Computed values

r²SCAN gives NbBBi [Cmcm, #63] a volume of 18.4 Å³/atom.

r²SCAN+D4 predicts that Y2Cu2O3HSeS [R-3m, #166] has a volume of 14.7 Å³/atom.

r²SCAN+rVV10, against HSE06's band edges predicts that a P_S center in GeS2 [I-4, #82] has a defect's acceptor level, above the valence-band top of 2.61 eV, a peak energy of the acceptor's emission of 0.66 eV and a defect's classical barrier to capture of 0.24 eV.

r²SCAN gives Ti12SiO4N12 [I-43m, #217] a density of 4.78 g/cm³, an energy above competing phases of 59 meV/atom, a cohesive energy of 6.57 eV/atom and a states at Fermi level of 0.23 per eV per atom.

r²SCAN predicts that CoFeLi4N2 [P-3m1, #164] has a largest atomic moment of 2.35 μB, a magnetisation of 0.00 T and a size of the spin polarisation at Fermi level of 0.00 %.

GGA-PBEsol gives Ta3ScC4 [R-3m, #166] a bulk modulus of 292 GPa.

r²SCAN+rVV10 gives Bi3Sb2Cl15 [Cc] a shear modulus of 10 GPa and a Young's modulus of 24 GPa.

r²SCAN predicts that the (001) surface of LuRh2Cd2 [I4/mmm] has a work function of 3.63 eV.